DFT results

crystal & space group & theory & result \\
\hline
La2NiIr4Sn3 & P-4m2 & r2SCAN & plasma energy 2.44 eV; rms electron group velocity at E$_F$ 3.02 ×10⁵ m/s; ρ$_0$ × λ 26.8 ×10⁻¹⁶ Ω m²; minimum plasma frequency 1.00 eV; ħω_p (max) 2.90 eV; ρ$_{0λ}$ along the best axis 19.3 ×10⁻¹⁶ Ω m² \\
CaSr$_4$B$_3$N$_6$ & Im$\bar{3}$m & r2SCAN & plasma energy 1.95 eV; rms electron group velocity at E$_F$ 2.12 ×10⁵ m/s; ρ$_0$ × λ 31.0 ×10⁻¹⁶ Ω m² \\
Ag6Au2In & C2/c & r2SCAN & plasma energy 6.24 eV; rms electron group velocity at E$_F$ 10.4 ×10⁵ m/s; ρ$_0$ × λ 13.8 ×10⁻¹⁶ Ω m²; minimum plasma frequency 5.89 eV; ħω_p (max) 6.42 eV; ρ$_{0λ}$ along the best axis 12.8 ×10⁻¹⁶ Ω m² \\
MgSc$_2$Y & P4/mmm & r2SCAN & plasma energy 2.48 eV; rms electron group velocity at E$_F$ 2.83 ×10⁵ m/s; ρ$_0$ × λ 24.5 ×10⁻¹⁶ Ω m²; minimum plasma frequency 1.45 eV; ħω_p (max) 2.86 eV; ρ$_{0λ}$ along the best axis 19.4 ×10⁻¹⁶ Ω m² \\